{"compound": "rhombohedral SrY4Se5", "space_group": "R-3m, no. 166", "method": "DFT (r2SCAN)", "E_form [eV per atom]": -2.07}
{"compound": "rhombohedral KCa3Pd8", "space_group": "R3m, no. 160", "method": "DFT (r2SCAN)", "E_form [eV per atom]": -0.57}
{"compound": "tetragonal MnPt3", "space_group": "I4/mmm, no. 139", "method": "DFT (r2SCAN)", "E_form [eV per atom]": -0.44}
{"compound": "orthorhombic Ba2Cu2O5", "space_group": "Pna21, no. 33", "method": "r2SCAN+U", "E_form [eV per atom]": -1.74}
{"compound": "CrB-type YGe", "method": "optB86b-vdW", "E_form [eV per atom]": -0.96}
{"compound": "RuSn2", "space_group": "I4/mcm", "method": "DFT (r2SCAN)", "E_form [eV per atom]": -0.09}
{"compound": "orthorhombic CrFeAs2", "space_group": "Pnnm, no. 58", "method": "DFT (r2SCAN)", "E_form [eV per atom]": -0.21}
{"compound": "TbFe3B2", "space_group": "P6/mmm", "method": "DFT (r2SCAN)", "E_form [eV per atom]": -0.24}